Simulation summary

When the decomposition of adsorbed SiIN(C(CH₃)(NCH(CH₃)₂))(CH(CH₃)₂) to adsorbed SiN(C(CH₃)(NCH(CH₃)₂))(CH(CH₃)₂) and an adsorbed iodine atom on the Ni termination of δ-Ni₂Si(100) (indexed with b < a < c) is calculated with harmonic transition-state theory on rev-vdW-DF2 (remark: this method missed its lab check on barriers; the barrier may be too low, as DFT didn't follow the whole path), the log10 k_f(200 °C) in s⁻¹ is 11.9, the log10 k_f(300 °C) in s⁻¹ is 11.9 and the log10 k_f(400 °C) in s⁻¹ is 12.0.